Calculated properties

Br-substituted H:Si(100)-(2×1) (3.4 Br/nm² replacing H, originally one H per dimer atom), recoil ejection of Br from the surface, 1.18 nm² slab at 0 K, outermost Br launched along the outward normal, 1 bond to substrate Si; r2SCAN molecular dynamics (remark: this method missed its lab check on differences between elements' cohesive energies); threshold recoil energy 4.89 eV; ratio of the threshold recoil energy to the frozen-atom removal energy 1.34
near-interfacial H_i defect in the SiO2-on-4H-SiC(1-100) structure, 2.3 Å into the amorphous SiO2 from interface 1, bonded to 1 O at charge +1, bonded to 1 O at charge -1, Fermi level at the VBM of 4H-SiC, against H2 molecules; HSE06 (remark: one site in one model; probably a metastable form; the H stays a proton, with its electrons on the stack's own atoms; not checked against measurements); formation energy (charge 0) 0.56 eV; formation energy (charge -1) 2.06 eV
4H-carborundum, vacancy-F pair (V_Si–F_i), 4H polytype, charge 0, spin 3/2, on the hexagonal site of Si, about Cs symmetry, nucleus: Si with 4 C at 1.83 to 1.90 Å, 1.83 Å from the atom with the most spin, mean of 4 alike; PBEsol on HSE06 geometries (remark: a state with opposed spins is lower; not HSE06's ground state; the isotropic part lacks core polarization); isotropic ²⁹Si hyperfine coupling a 9.06 MHz; axial ²⁹Si hyperfine coupling b (A∥ = a + 2b) 0.01 MHz
gas-phase reaction e + CaO → O⁺ + Ca + 2e; B2GP-PLYP-D3(BJ)//ωB97X-D3(BJ) (remark: not checked against measurements); thermochemical threshold energy at 0 K 17.50 eV
a-InGaZnO (In:Ga:Zn = 1:3:2), O atom (bonded to 3 Ga; 2.09 Å from the defect) at an O vacancy holding one H (charge -1; as H on metal; the missing O was bonded to 1 Ga and 3 Zn; nearest metals Ga at 1.6 Å, Zn at 1.6 Å, Ga at 2.0 Å, Ga at 3.2 Å and Ga at 3.3 Å); r²SCAN (remark: such values missed their lab check; a learned potential made the glass; it may ionize in a larger cell; metals trap two of the electrons, and in HSE06 such forms are almost never as stable as charge +1); quadrupole coupling C_Q of ¹⁷O 5.07 MHz; field-gradient asymmetry η 0.73
the reaction RhO* → Rh* + O* on Rh(211); RPBE//rev-vdW-DF2 (remark: this method puts whole depositions too far uphill); reaction energy (each species adsorbed separately) 0.08 eV
otherwise clean, siloxane-terminated (0001) surface of α-quartz SiO2 at an adsorbed HCl coverage of 1.4 nm⁻², cell area 1.44 nm²; HSE06//r2SCAN+rVV10 (remark: a rebuilt layer, which a real surface needn't reach); shift of the vacuum level from the unmodified surface (against the potential deep in the slab) -0.23 eV
indium gallium zinc oxide (P2/m, no. 10), O-site Se (Se_O), Ga and Zn ordered in rows, charge +3, spin 1/2, on the O site with 1 Ga and 3 In at a mean 2.15 Å, about C1 symmetry, nucleus: In with 5 O at 2.08 to 2.25 Å and 1 Se at 2.89 Å, 2.89 Å from the atom with the most spin; HSE06 (remark: this charge is never the stable one; the isotropic part lacks core polarization); isotropic ¹¹⁵In hyperfine coupling a 25.2 MHz; axial ¹¹⁵In hyperfine coupling b (A∥ = a + 2b) 2.78 MHz
a single Cu adatom at an A step (with a square microfacet), with Bi in every second site of its edge, of Cu(111); r2SCAN+rVV10 (remark: this method missed its lab check on metal adatoms; the added element's arrangement is assumed; one such structure, met by chance); adsorption energy from the free atom, once it has entered or rearranged the surface -4.051 eV
gas-phase electron-impact ion-pair formation CH2FCH2F + e⁻ → CH2F⁺ + CH2F⁻ + e⁻, parent molecule: 1,2-difluoroethane; B2GP-PLYP-D3(BJ)//ωB97X-D3(BJ) (remark: not checked against measurements); thermochemical threshold energy at 0 K 12.75 eV
Me-amd-covered Ru(10-11), 0.93 nm² cell, Me-amd: N,N'-dimethylacetamidinate; RPBE//rev-vdW-DF2 (remark: not checked against measurements); mean formation energy per adsorbate (1.1 per nm², against CH4(g), NH3(g) and H2(g)) 4.55 eV; mean formation energy per adsorbate (2.2 per nm², against CH4(g), NH3(g) and H2(g)) 4.85 eV; mean formation energy per adsorbate (3.2 per nm², against CH4(g), NH3(g) and H2(g)) 5.18 eV
a-InGaZnO (In:Ga:Zn = 1:2:1), O atom (neighbours Ga at 1.83 Å (which has 4 O), Ga at 1.85 Å (3 O), Zn at 2.04 Å (4 O); 2.93 Å from the defect) at an O vacancy (charge +1; the missing O was bonded to 1 In and 2 Ga; nearest metals Ga at 1.8 Å, Ga at 2.3 Å, In at 3.3 Å, In at 3.3 Å and Ga at 3.5 Å); LAK on r2SCAN geometries (remark: a learned potential made the glass; this form is never the stable one in HSE06); net s spin on the atom (in its PAW sphere) 0.005 electrons; net p spin on the atom (in its PAW sphere) 0.051 electrons